DFT results

CaMgLa2 [P4/mmm], Ta substituting for Ca, 1 in 8
functional: rMS-RPBEl
remark: doubtful: it includes the strain energy of another functional's geometry
substitutional energy: 2.47 eV

MgTiIrPt [I-4m2], Pd-on-Pt substitution (Pd_Pt), 1 out of 8
functional: HSE06
substitutional energy: 0.66 eV

stannite Cu₂HgSnSe₄, Cd-on-Cu substitution (Cd_Cu), 1 out of 8
functional: GGA-PBEsol
substitutional energy: -0.21 eV

AgInTe2 [Pna21], Pb substituting for In, 1 in 8
functional: LDA
remark: doubtful: it includes the strain energy of another functional's geometry
substitutional energy: 1.03 eV